{"formula": "VCu8", "sg": "I4/mmm, no. 139", "case": "on the lattice of VRh8", "xc": "r2SCAN+D3(BJ)", "D(E) averaged from about 0.2 eV below to about 0.2 eV above EF [states/eV per atom]": 0.510, "spin polarisation near the Fermi level [%]": 19.02, "largest atomic spin magnetic moment [Bohr magnetons]": 2.378}
{"formula": "awaruite (Ni3Fe)", "xc": "r2SCAN-L", "D(E) averaged from about 0.2 eV below to about 0.2 eV above EF [states/eV per atom]": 0.707, "mean carrier speed at the Fermi energy [10⁵ m/s]": 3.175, "spin polarisation near the Fermi level [%]": -60.43, "largest atomic spin magnetic moment [Bohr magnetons]": 2.973, "experiment": "ordered moment = 3.1 μB (single crystal, for Fe, 300 K, atomically ordered, neutron scattering)"}
{"formula": "V2Cr2C3", "sg": "C2/m", "xc": "PBEsol", "D(E) averaged from about 0.2 eV below to about 0.2 eV above EF [states/eV per atom]": 0.642}
{"formula": "PtAu4In", "sg": "P-6m2", "xc": "PBEsol", "D(E) averaged from about 0.2 eV below to about 0.2 eV above EF [states/eV per atom]": 0.396}
{"formula": "Zr5Te4", "sg": "I4/m, no. 87", "case": "-0.8% biaxial strain in the (001) plane", "xc": "PBEsol", "D(E) averaged from about 0.2 eV below to about 0.2 eV above EF [states/eV per atom]": 0.588, "elastic strain energy [meV/atom]": 1.328, "average in-plane stress (σxx + σyy)/2 (tensile > 0) [GPa]": -1.090}
{"formula": "Ti2TaW6", "sg": "C2/m, no. 12", "xc": "vdW-DF-cx", "D(E) averaged from about 0.2 eV below to about 0.2 eV above EF [states/eV per atom]": 0.831}
{"formula": "germanium carbide (GeC)", "sg": "P-4m2, no. 115", "xc": "optB86b-vdW", "D(E) averaged from about 0.2 eV below to about 0.2 eV above EF [states/eV per atom]": 0.253}
{"formula": "Ca2NiCd3Ga4", "sg": "P-4m2, no. 115", "xc": "rVV10", "remark": "doubtful", "D(E) averaged from about 0.2 eV below to about 0.2 eV above EF [states/eV per atom]": 0.459}
{"formula": "RuPd4CoSi3", "sg": "Amm2, no. 38", "xc": "HISS", "D(E) averaged from about 0.2 eV below to about 0.2 eV above EF [states/eV per atom]": 0.338}
{"formula": "Co5CuAl4", "sg": "P4/mmm, no. 123", "xc": "PBEsol", "D(E) averaged from about 0.2 eV below to about 0.2 eV above EF [states/eV per atom]": 0.732}
{"formula": "CsCuTlBi", "sg": "R3m, no. 160", "xc": "PBEsol", "D(E) averaged from about 0.2 eV below to about 0.2 eV above EF [states/eV per atom]": 0.250, "mean carrier speed at the Fermi energy [10⁵ m/s]": 4.160}
{"formula": "Ti3Nb", "sg": "Pmmn, no. 59", "xc": "r2SCAN", "D(E) averaged from about 0.2 eV below to about 0.2 eV above EF [states/eV per atom]": 1.180}
{"formula": "gallium selenide (GaSe)", "sg": "I4/mmm, no. 139", "xc": "MS0", "D(E) averaged from about 0.2 eV below to about 0.2 eV above EF [states/eV per atom]": 0.134}
{"formula": "LaNiAs2", "sg": "P4/nmm, no. 129", "case": "+1% biaxial strain in the (001) plane", "xc": "r2SCAN+SOC", "D(E) averaged from about 0.2 eV below to about 0.2 eV above EF [states/eV per atom]": 0.717}
{"formula": "CaScSb2", "sg": "I4/mmm, no. 139", "xc": "r2SCAN+rVV10", "D(E) averaged from about 0.2 eV below to about 0.2 eV above EF [states/eV per atom]": 0.732}
{"formula": "In4Sb", "sg": "P-3m1, no. 164", "case": "on the lattice of In4Bi", "xc": "LDA", "D(E) averaged from about 0.2 eV below to about 0.2 eV above EF [states/eV per atom]": 0.425}
{"formula": "cubic titanium trialuminide", "case": "+1.5% biaxial strain in the (001) plane, other dimensions held", "xc": "r2SCAN", "D(E) averaged from about 0.2 eV below to about 0.2 eV above EF [states/eV per atom]": 0.567, "mean carrier speed at the Fermi energy [10⁵ m/s]": 5.319, "elastic strain energy [meV/atom]": 5.698, "average in-plane stress (σxx + σyy)/2 (tensile > 0) [GPa]": 3.928}
{"formula": "ordered NiZr0.5Ti0.5", "sg": "C2/m, no. 12", "case": "at 7.5 GPa", "xc": "PBEsol", "D(E) averaged from about 0.2 eV below to about 0.2 eV above EF [states/eV per atom]": 0.674}
{"formula": "CsCl-type VRu", "case": "at 8 GPa", "xc": "BLYP", "D(E) averaged from about 0.2 eV below to about 0.2 eV above EF [states/eV per atom]": 1.839, "mean carrier speed at the Fermi energy [10⁵ m/s]": 2.863}
{"formula": "V2MoAl", "sg": "P42/mmc, no. 131", "case": "-1.5% uniaxial strain along [110], other dimensions held", "xc": "LDA", "D(E) averaged from about 0.2 eV below to about 0.2 eV above EF [states/eV per atom]": 1.412}
{"formula": "TiMo", "sg": "C2/m, no. 12", "xc": "vdW-DF", "D(E) averaged from about 0.2 eV below to about 0.2 eV above EF [states/eV per atom]": 1.331}
{"formula": "Zr3Co2Cu3", "sg": "P-62m, no. 189", "xc": "LAK", "D(E) averaged from about 0.2 eV below to about 0.2 eV above EF [states/eV per atom]": 0.840}
{"formula": "Zr3Ir2PdZnIn2", "sg": "Amm2", "xc": "LDA", "D(E) averaged from about 0.2 eV below to about 0.2 eV above EF [states/eV per atom]": 0.568}
{"formula": "W8Pt", "sg": "I4/mmm, no. 139", "case": "at 16 GPa", "xc": "r2SCAN", "D(E) averaged from about 0.2 eV below to about 0.2 eV above EF [states/eV per atom]": 0.719}
{"formula": "MnIr2Al3", "sg": "P4/mmm, no. 123", "xc": "rMS-RPBEl", "D(E) averaged from about 0.2 eV below to about 0.2 eV above EF [states/eV per atom]": 0.335, "spin polarisation near the Fermi level [%]": -68.70, "largest atomic spin magnetic moment [Bohr magnetons]": 1.677}
{"formula": "Nb2AlN", "sg": "P63/mmc, no. 194", "case": "+1.2% biaxial strain in the (10-10) plane", "xc": "PBEsol", "D(E) averaged from about 0.2 eV below to about 0.2 eV above EF [states/eV per atom]": 0.290, "elastic strain energy [meV/atom]": 4.292, "average in-plane stress (σxx + σyy)/2 (tensile > 0) [GPa]": 4.250}
{"formula": "Ti3SeTe5", "sg": "P3m1, no. 156", "case": "on the lattice of Zr3SeTe5", "xc": "rev-vdW-DF2", "D(E) averaged from about 0.2 eV below to about 0.2 eV above EF [states/eV per atom]": 0.595}
{"formula": "NiCo6Ge", "sg": "P-6m2", "xc": "PBEsol+SOC", "D(E) averaged from about 0.2 eV below to about 0.2 eV above EF [states/eV per atom]": 1.185, "largest atomic spin magnetic moment [Bohr magnetons]": 1.434, "max. abs. orbital moment on a single atom [Bohr magnetons]": 0.072}
{"formula": "YCuCoP2", "sg": "I-4m2, no. 119", "xc": "LDA", "D(E) averaged from about 0.2 eV below to about 0.2 eV above EF [states/eV per atom]": 0.311}
{"formula": "BaPtAs2", "sg": "Cmcm", "xc": "BEEF-vdW", "D(E) averaged from about 0.2 eV below to about 0.2 eV above EF [states/eV per atom]": 0.352}
{"formula": "Ti2Ni2In", "sg": "P4/mbm", "xc": "r2SCAN", "D(E) averaged from about 0.2 eV below to about 0.2 eV above EF [states/eV per atom]": 0.551}
{"formula": "Hf4Fe3Pt", "sg": "Pmmm, no. 47", "xc": "r2SCAN", "D(E) averaged from about 0.2 eV below to about 0.2 eV above EF [states/eV per atom]": 0.491, "spin polarisation near the Fermi level [%]": 40.33, "largest atomic spin magnetic moment [Bohr magnetons]": 1.340}